DFT results

r2SCAN predicts that Mg<sub>2</sub>VO<sub>3</sub> in P-3m1, trigonal has an enthalpy of formation of -2.75 eV per atom.

r2SCAN gives Mg2GeSiN4 in I-42m an enthalpy of formation of -0.93 eV per atom.

r2SCAN gives CaAu<sub>2</sub>In in P6<sub>3</sub>/mmc, hexagonal an enthalpy of formation of -0.68 eV per atom.

r2SCAN predicts that NaBa<sub>2</sub>ReO<sub>6</sub> in I4/m, tetragonal has an enthalpy of formation of -2.55 eV per atom.

r2SCAN predicts that Zr<sub>5</sub>Zn<sub>4</sub> in P6<sub>3</sub>/mcm, hexagonal has an enthalpy of formation of -0.23 eV per atom.

HSE06 predicts that Ba<sub>4</sub>Nb<sub>2</sub>O<sub>9</sub> in P6<sub>3</sub>/m, hexagonal has an enthalpy of formation of -2.98 eV per atom.

r2SCAN gives ScAsS in P4/nmm, tetragonal an enthalpy of formation of -1.51 eV per atom.

r2SCAN gives Sc<sub>4</sub>GeN<sub>3</sub> in P6<sub>3</sub>/mmc, hexagonal an enthalpy of formation of -1.83 eV per atom.